ordered KTa0.5Nb0.5O3 [#123] (biaxial ε∥ = +0.5%, (110) plane) was studied in PET-MAD-S 1.6 (machine-learned potential) (remark: without LO-TO splitting), where its top zone-centre optical mode equals 717 cm^-1.
Within AM05, Ge5Si9 [#160] is found to have a theoretical electronic band gap of 0.39 eV.
Within HSE06, ordered MoS0.5Te1.5 [#156] (biaxial ε∥ = -2%, (0001) plane) is found to have a theoretical minimum direct band gap of 1.174 eV.
Within MACE-MPA-0 (machine-learned potential), the hafnium vanadium nitride Hf3VN4 [#221] (at the lattice parameters of Hf3TiN4) is found to have a speed of sound (longitudinal, polycrystalline) of 6.014 km/s, a transverse sound velocity vt of the polycrystalline aggregate of 3.300 km/s and an elastic Debye temperature θD of 489.0 K.